First-principles data

With DFT-HSE06, we obtain for SrSnS₂ in R-3m a computed band gap of 1.90 eV.